Rh₂IrPt₆ (P1̄, no. 2)
functional: r2SCAN
mean Bader basin volume (Rh): 13.4 Å³
mean Bader basin volume (Ir): 14.9 Å³
mean Bader basin volume (Pt): 15.4 Å³

LaPd₂Bi (Pmmn, no. 59)
functional: r2SCAN
mean Bader basin volume (La): 21.8 Å³
mean Bader basin volume (Pd): 21.2 Å³
mean Bader basin volume (Bi): 27.9 Å³

UFe₈Al₄ (I4/mmm, no. 139)
functional: r2SCAN
mean Bader basin volume (U): 20.4 Å³
mean Bader basin volume (Fe): 14.5 Å³
mean Bader basin volume (Al): 11.0 Å³

Sr₂MgRuO₆ (C2/m, no. 12)
functional: r2SCAN
mean Bader basin volume (Sr): 15.7 Å³
mean Bader basin volume (Mg): 4.3 Å³
mean Bader basin volume (Ru): 9.0 Å³
mean Bader basin volume (O): 12.7 Å³

L12 La3In (Pm-3m)
functional: r2SCAN
mean Bader basin volume (La): 30.0 Å³
mean Bader basin volume (In): 41.0 Å³

Rb(NH3)2I (C2/c)
functional: r2SCAN+rVV10
mean Bader basin volume (Rb): 26.6 Å³
mean Bader basin volume (N): 19.2 Å³
mean Bader basin volume (H): 4.5 Å³
mean Bader basin volume (I): 57.6 Å³

K₂Bi₂SeS₃ (P1, no. 1)
functional: r2SCAN+rVV10
mean Bader basin volume (K): 20.8 Å³
mean Bader basin volume (Bi): 27.4 Å³
mean Bader basin volume (Se): 38.3 Å³
mean Bader basin volume (S): 34.8 Å³

K3FeCl5 (I422)
functional: r2SCAN+U+rVV10
mean Bader basin volume (K): 20.9 Å³
mean Bader basin volume (Fe): 13.2 Å³
mean Bader basin volume (Cl): 33.3 Å³

Ba₂IrPdGe (P4/nmm, no. 129)
functional: r2SCAN
mean Bader basin volume (Ba): 30.3 Å³
mean Bader basin volume (Ir): 22.2 Å³
mean Bader basin volume (Pd): 38.6 Å³
mean Bader basin volume (Ge): 24.6 Å³

Pd₅Pt₂In₂ (C2/m, no. 12)
functional: r2SCAN
mean Bader basin volume (Pd): 16.0 Å³
mean Bader basin volume (Pt): 17.9 Å³
mean Bader basin volume (In): 14.2 Å³

BiSc₄N₂S (P6̄m2, no. 187)
functional: r2SCAN
mean Bader basin volume (Bi): 32.3 Å³
mean Bader basin volume (Sc): 10.4 Å³
mean Bader basin volume (N): 15.8 Å³
mean Bader basin volume (S): 22.6 Å³

BaSrYNbO₆ (P1̄, no. 2)
functional: r2SCAN
mean Bader basin volume (Ba): 22.2 Å³
mean Bader basin volume (Sr): 17.3 Å³
mean Bader basin volume (Y): 12.0 Å³
mean Bader basin volume (Nb): 8.8 Å³
mean Bader basin volume (O): 14.3 Å³

K₃SiH₇ (C2/m, no. 12)
functional: r2SCAN
mean Bader basin volume (K): 22.1 Å³
mean Bader basin volume (Si): 4.8 Å³
mean Bader basin volume (H): 12.9 Å³

SrTiPt₂Al (I4̄m2, no. 119)
functional: r2SCAN
mean Bader basin volume (Sr): 17.8 Å³
mean Bader basin volume (Ti): 11.3 Å³
mean Bader basin volume (Pt): 32.0 Å³
mean Bader basin volume (Al): 8.1 Å³

MgCdTe₂ (Cm, no. 8)
functional: r2SCAN+rVV10
mean Bader basin volume (Mg): 7.6 Å³
mean Bader basin volume (Cd): 24.5 Å³
mean Bader basin volume (Te): 51.9 Å³

melilite-type Ca₂MgSi₂O₇
functional: r2SCAN
mean Bader basin volume (Ca): 12.5 Å³
mean Bader basin volume (Mg): 4.8 Å³
mean Bader basin volume (Si): 2.8 Å³
mean Bader basin volume (O): 16.7 Å³